According to PBEsol on HSE06 geometries, a complex of S at a substitutional site and an interstitial Cl atom in Si (charge 0, spin 1/2, about Cs symmetry, nucleus: S with 2 Si at 2.18 Å, part of the defect, 3.28 Å from the atom with the most spin) (remark: the isotropic part lacks core polarization) has an isotropic ³³S hyperfine coupling a of 21.6 MHz and an axial ³³S hyperfine coupling b (A∥ = a + 2b) of 1.15 MHz.